amorphous HfO2 with 6.7 OH/nm², reaction O-H* + HfCp2Cl2 → O-Hf(C5H5)2Cl* + HCl (HfCp2Cl2 = dichlorobis(cyclopentadienyl)hafnium) at a full inhibitor layer of acetylacetone (enol) (bound by Hacac + OH* → C5H7O2* + H2O; 3.3 per nm²), less one molecule per cell,, lateral cell area 1.19 nm², under 10 Pa of gas / transition-state theory on rev-vdW-DF2//r²SCAN+rVV10 (remark: not checked against measurements; a higher saddle may lie on the way; from a constrained structure, not a true saddle; one patch of a glass that a learned potential made; the true top may be higher; with estimated vibrations) / lg(k/s⁻¹) for the reaction starting from the adsorbed state, 250 °C: -17.8
4-layer stack of BN in Ab Ca Ac Ca stacking, site letters run upward through the stack, cations lowercase and anions uppercase / r²SCAN+rVV10 / van der Waals gap between the facing atomic planes of layers 1 and 2 from the bottom: 3.275 angstrom / van der Waals gap between the facing atomic planes of layers 2 and 3 from the bottom: 3.272 angstrom / van der Waals gap between the facing atomic planes of layers 3 and 4 from the bottom: 3.286 angstrom
amorphous InGaZnO4 of low density (5.24 g/cm³), In atom (bonded to 5 O; 3.39 Å from the defect) at an O vacancy holding two H (charge +2; as one H on metal and a hydroxyl; the missing O was bonded to 2 Ga and 2 Zn; nearest metals Ga at 1.8 Å, Ga at 1.9 Å, Zn at 2.6 Å, Zn at 3.4 Å and Zn at 3.6 Å) / r2SCAN (remark: such values missed their lab check, which had only other elements; a learned potential made the glass; includes a lasting rearrangement of the glass) / ¹¹⁵In nuclear quadrupole coupling constant (C_Q): -248 MHz / electric-field-gradient (EFG) asymmetry η: 0.62
MgAg2Cd [Fm-3m], r2SCAN structure / HSE06 / ballistic conductance per unit area across the (001) plane: 0.802 ×10¹⁵ S/m² / ballistic conductance per unit area across the (110) plane: 0.786 ×10¹⁵ S/m² / ballistic conductance per unit area across the (111) plane: 0.828 ×10¹⁵ S/m²
bare CoSi2(111), ending in a Si-Co-Si trilayer, surface Si atom (bonded to 3 Co, and to N and Si of the adsorbate; 0.2 Å above the adsorbate-free surface's top heavy atom) beside reacted SiH3(NiPr2) (split into C6H16NSi (on Co and Si) and H (on Co and Si)), coverage 0.91 per nm² / RPBE ΔSCF on r²SCAN+rVV10 geometries (remark: its lab check passed, but had no case like this; other products may be lower) / silicon 2p3/2 electron binding energy below the Fermi level after calibration against a single experimental peak: 99.46 eV / Si 2p3/2 relative binding energy (substrate line set to zero): -0.03 eV
gaseous CrBr4⁻, anion of: chromium tetrabromide / ωB97M-V//ωB97X-D3(BJ) / GS spin multiplicity: 4
P-doped SiGe (F-43m, 2.2×10²⁰ cm⁻³, 0.926% of Si sites substituted), ordered alloy phase, periodic dopants in the neutral charge state, undoped r2SCAN lattice vectors, spin-orbit effects omitted / LAK on r²SCAN geometries (remark: the same calculation in HSE06 missed its lab check) / calculated doping-induced band gap change between the host-like band edges: -0.008 eV
diamond cubic silicon [Fd-3m], copper interstitial, q = +1, defect density 1×10²⁰ cm⁻³, without phonon-carrier scattering / r²SCAN + T-matrix and Boltzmann transport (remark: this method missed its lab check on dopants that give free carriers; rough, as an atom is too loosely held to be harmonic) / mode-averaged phonon-defect scattering rate at ν = 1 THz: 0.33 ns⁻¹ / mode-averaged phonon-defect scattering rate at ν = 1.5 THz: 7.9 ns⁻¹ / mode-averaged phonon-defect scattering rate at ν = 2 THz: 510 ns⁻¹ / mode-averaged phonon-defect scattering rate at ν = 3 THz: 18 ns⁻¹ / mode-averaged phonon-defect scattering rate at ν = 4 THz: 56 ns⁻¹ / mode-averaged phonon-defect scattering rate at ν = 6 THz: 73 ns⁻¹
hexagonal RhY2Si3 [P6_3/mmc], r2SCAN-relaxed structure / LAK / ballistic conductance per unit area across the (0001) plane: 0.271 ×10¹⁵ S/m² / ballistic conductance per unit area across the (10-10) plane: 0.222 ×10¹⁵ S/m² / ballistic conductance per unit area across the (11-20) plane: 0.220 ×10¹⁵ S/m² / ballistic conductance per unit area across the (10-11) plane: 0.253 ×10¹⁵ S/m²
amorphous In-Ga-Zn oxide (In:Ga:Zn = 1:2:1), O atom (neighbours Ga at 1.83 Å (which has 3 O), Ga at 1.90 Å (4 O), Zn at 2.04 Å (4 O); 2.46 Å from the defect) at an O vacancy holding two H (charge 0; as two H on metals; the missing O was bonded to 1 In, 2 Ga and 1 Zn; nearest metals Ga at 1.8 Å, Ga at 2.1 Å, In at 2.1 Å, Zn at 2.6 Å and Zn at 3.6 Å) / r2SCAN (remark: not checked against measurements; a learned potential made the glass; with the core hole its sign may differ) / initial-state oxygen 1s core-electron binding energy minus its mean value in the film without defects: -0.45 eV / initial-state O 1s core-level binding energy shift relative to the same atom in the defect-free structure: 0.49 eV
bulk solid ScF3 [Pm-3m], etch reaction ScF3(s) + 2 CH3OH(g) → ScF(OCH3)2(g) + 2 HF(g) / rev-vdW-DF2//r²SCAN+rVV10 (remark: only r2SCAN+rVV10 has a lab check's verdict) / overall ΔE per removed atom: 4.25 eV
(CF3)2COH + H⁻ channel of DEA to gaseous (CF3)2CHOH, parent molecule: hexafluoroisopropanol / r²SCAN-D4//ωB97X-D3(BJ) (remark: not checked against measurements) / thermochemical threshold at 0 K: 3.14 eV
the reaction Mo((CH3)3CN)2(CH3NCH2)(N(CH3)2)* → Mo((CH3)3CN)2(N(CH3)2)* + CH3NCH2* on Si-terminated Mo3Si(110) / harmonic transition-state theory on optB88-vdW//rev-vdW-DF2 (remark: the same calculation in rev-vdW-DF2 missed its lab check on barriers; the barrier may be too low, as DFT didn't follow the whole path) / log10(kf/s⁻¹) at 200 °C: 9.4 / log10(kf/s⁻¹) at 300 °C: 10.0 / log10(kf/s⁻¹) at 400 °C: 10.5 / log₁₀(k_−1/s⁻¹), reverse step, per site with θ = 1 for each reacting adsorbate, T = 300 °C: 3.8
WF6 adsorbed on Ge(100)-(2×1), with one H on each dimer atom, coverage 0.78 per nm², intact / HSE06-D3//r²SCAN+rVV10 (remark: not checked against measurements; the gap nearly closes, so it's sensitive to the cell and method) / adsorption energy E_ads (negative = exothermic): -0.41 eV
clean (111) surface of copper, reaction C4H9S* → C4H9* + S* at a full inhibitor layer of butanethiol (bound by BuSH → C4H9S* + ½ H2; 6.1 per nm²), 1.48 nm² of surface per supercell / optB88-vdW//r²SCAN+rVV10 (remark: r2SCAN+rVV10 missed its lab check on layers' densities and losses) / activation energy (E_act): 1.41 eV
gaseous NbS2, name: niobium disulfide / ωB97M-V//ωB97X-D3(BJ) (remark: not checked against measurements) / vertical ionisation energy (VIE): 7.96 eV / first adiabatic ionization energy: 7.91 eV / vertical first electron affinity: 1.98 eV / adiabatic electron affinity (AEA): 2.24 eV / vertical detachment energy of the anion: 2.48 eV
vacant Al site on the Al–Cu-terminated (20-1) surface of the C2/m phase of CuAl, ideal cut, cell with β = 125° / PBEsol + transition-state theory with r²SCAN vibrations (remark: the same calculation in r2SCAN missed its lab check on pure metals' adatoms; a lower form of the defect may exist; another, rearranged cut of this plane is lower; this ideal face wouldn't be stable in equilibrium) / log10 of the defect diffusivity along [0-10] in cm²/s at 300 °C: -9.7 / log₁₀ δD (surface mass transport, cm³/s, 100 °C, along [0-10], stoichiometric): -35.3 / log₁₀ δD (surface mass transport, cm³/s, 300 °C, along [0-10], stoichiometric): -26.3 / log₁₀ δD (surface mass transport, cm³/s, 400 °C, along [0-10], stoichiometric): -23.8
wurtzite aluminum nitride, chromium substitutional on aluminum, charge-state-specific ground-state geometry / DD-r²SCAN (remark: not checked against measurements) / P_min (q = 0), lowest principal value of the elastic dipole tensor Pij (P > 0 for expansion): 0.8 eV / intermediate eigenvalue of the elastic dipole tensor in charge state 0 (positive for lattice expansion): 3.8 eV / largest eigenvalue of the defect force-dipole tensor at charge 0 (positive when the defect expands the lattice): 8.2 eV
decomposition of surface-bound RuH(PF3)4 to surface-bound RuH(PF3)3 and PF3 on aluminum-terminated RuAl(100) / optB88-vdW//rev-vdW-DF2 (remark: this method puts whole depositions too far uphill; an adsorbate has partly split) / reaction energy at infinite separation of the adsorbed species: -2.14 eV
hexagonal PdSrAs [P6_3/mmc], r2SCAN-relaxed structure / r²SCAN+SOC + Boltzmann transport with a constant relaxation time (remark: the same calculation in r2SCAN missed its lab check on Hall coefficients for a constant mean free path; so anisotropic that a polycrystal's value can lie far from the mean) / ordinary low-field Hall coefficient RH for B ∥ a at 295 K (negative for electrons): 2.12 ×10⁻¹⁰ m³/C / normal Hall coefficient at 295 K in a weak magnetic field parallel to c (negative for n-type conduction): 4.60 ×10⁻¹⁰ m³/C / 295 K ordinary Hall coeff. (low field, avg. over directions, − for electrons, + for holes): 2.94 ×10⁻¹⁰ m³/C
monoclinic HfZrO4 (HZO) [Pc], complex of an aluminum substitutional on hafnium and a hydrogen interstitial, polar orthorhombic phase, Hf and Zr in alternate (001) planes, charge 0, atom: O with 1 Hf at 2.04 Å and 2 Zr at 2.05 to 2.16 Å, 1.8 Å from the defect / r²SCAN ΔSCF (remark: such values missed their lab check) / O 1s XPS chemical shift vs. the equivalent site in the defect-free crystal: -0.42 eV / O 1s binding energy minus its site-averaged value in the defect-free lattice: -0.20 eV / O 1s BE shift due to initial-state effects, relative to the same lattice site in the pristine bulk: -0.42 eV / final-state contribution to the O 1s core-level shift relative to the same site in the perfect crystal: 0.00 eV
reaction of [Ru(H2O)6]³⁺ with C3H3NS in water to yield [Ru(C3H3NS)(H2O)5]³⁺ and H2O, ligand, in any protonation state: thiazole / ωB97M-V/SMD//B3LYP-D4 with 12 explicit outer waters (remark: this method missed its lab check; the method's mean absolute error on like measurements is 1.8 log units) / log K for binding at 25 °C: 7.9 / ΔrG° at 25 °C: -44.9 kJ mol⁻¹
cyclo[C(CHC)CH(O)CCHCHCH](ads) + O(ads) → cyclo[C(CHC)CCHCHCCH(O)](ads) + OH(ads) on Ru(10-15) / RPBE//rev-vdW-DF2 / activation barrier with respect to the separately adsorbed reactants: 1.80 eV
neutral He atom interacting with a neutral Ga atom in vacuum, lowest-energy electronic solution found, vs. two non-interacting atoms / scalar-relativistic r²SCAN (remark: not checked against measurements) / potential energy of interaction with the atoms 0.7 Å apart: 52.21 eV / potential energy of interaction with the atoms 0.8 Å apart: 32.24 eV / potential energy of interaction with the atoms 0.9 Å apart: 20.19 eV / potential energy of interaction with the atoms 1 Å apart: 12.89 eV / potential energy of interaction with the atoms 1.1 Å apart: 8.430 eV / potential energy of interaction with the atoms 1.2 Å apart: 5.653 eV